Computed values

| formula | symmetry | theory | calculated energy band gap [eV] |
|---|---|---|---|
| HfZr$_3$O$_8$ | P$\bar{4}$m2 | revPBE | 4.2 |